DFT results

Formula; Space group; Case; Method; Remark; Result
Hg2 S1 Se3 Te1 Zn3; #6; -; PET-OMAD-S (machine-learned potential); -; compression modulus 55 GPa
Ag1 Au1 Hf1 (110); #123; slab thickness = 7.5 Å; r²SCAN+SOC; -; work function Φ 4.43 eV
Bi1 O8 Sb1 V2; #30; -; M06-SX; -; calculated bandgap 3.75 eV
Al1 Ba3 N3; #176; neutral Al-site vacancy (VAl), 42 atoms per supercell, pure elements as reference; GGA-PBEsol; -; defect formation enthalpy ΔHf 5.91 eV
C3 Hf2 Nb1 (101̄0); #164; slab thickness = 8.4 Å; HSE; -; work function Φ 3.74 eV
TaMo7N8; Cm; O substituting for N (site 5 of 6), 1 in 16; HSEsol; doubtful: the cell isn't fully relaxed; N(E) within ~0.4 eV of EF 0.250 states/eV per atom
Al1 Ge1 O3; #162; -; GGA-PBEsol; -; Debye characteristic temperature from elastic data 601.3 K
Mo2 Se8 V1 W1; #25; neutral native Mo interstitial (Moᵢ), 24-atom host supercell; r²SCAN+rVV10; doubtful: the cells may differ in a second way, such as a distortion that only some of them made, so their differences needn't come from the stated change; displacement d_max of the most displaced host atom 1.004 Å
Ti2NiAs; P21/m; (100) surface, 9.3 Å film; GGA-PBEsol; -; N(E) within ~0.2 eV of EF 0.995 states/eV per atom
Ti3Ni4; R-3; Rh substituting for Ti, 1 in 12; r²SCAN+rVV10; -; N(E) within ~0.4 eV of EF 0.759 states/eV per atom
Nb4CrN5; I4/m; (110) surface, 9.7 Å film; v2-sregTM; -; calculated bandgap 0.00 eV
In3 Pd2; #164; As substitutional on In (AsIn) (6-fold site), 1/18 substitution; BEEF-vdW; -; N(E) within ~0.4 eV of EF 0.322 states/eV per atom
Ta2W2MoN5; P-6m2; neutral Mo vacancy, 40-atom cell, from the pure elements; GGA-PBEsol; -; defect formation enthalpy ΔHf -1.08 eV
A15 Ti₃Ir; -; W substitutional on Ti (WTi), 1/24 substitution; PET-OMat-S (machine-learned potential); -; substitution energy 0.33 eV
Pd3As; P1; neutral As vacancy, 32-atom cell, Pd-rich; PET-OMat-S (machine-learned potential); -; defect formation enthalpy ΔHf 0.52 eV
Co3 Si1; #59; -; HSE; -; magnetic moment 1.22 Bohr magnetons per atom
Al3 Ni1 Sc3 Si2 (101̄0); #189; slab thickness = 5.7 Å; DFT-LDA; -; work function Φ 3.81 eV
Mg1 O8 Sn3 Zn4; #6; F substitutional on O (FO) (site 8 of 8), 1/16 substitution; rVV10; doubtful: it relaxed to a cell whose proportions differ from the given one's by over 8%; substitution energy 0.04 eV
V3B2; P4/mbm; Cu substituting for V (6-fold site), 16.7% Cu; MS-PBEl; -; N(E) within ~0.4 eV of EF 0.584 states/eV per atom
Ca2 In2 S5; #164; two-dimensional (2D) nanosheet, layer number N = 1; HSE06+D3; -; calculated bandgap 1.92 eV
Ir6 Rh1 V1; #123; W substitutional on vanadium (W(V)), 1/4 substitution; vdW-DF-C09; doubtful: it includes the strain energy of another functional's geometry; substitution energy 0.61 eV
Cs1 H2 I1 (010); #59; slab thickness = 11.1 Å; r²SCAN; -; VBM depth below vacuum 5.28 eV
Fe3 Ir1 Sc2; #166; neutral Sc-on-Ir antisite defect (ScIr), 24-atom host supercell; OFR2; -; "N(E) within ~0.4 eV of EF 0.777 states/eV per atom; spin polarisation in the vicinity of the Fermi level -9.08 %; net μ_spin per cell 20.25 μ_B; highest spin magnetic moment among all atomic sites 2.264 μ_B"
Al1 Co2 Tb2 (100); #71; slab thickness = 6.0 Å; GGA-PBEsol; -; surface formation energy 1.57 J/m²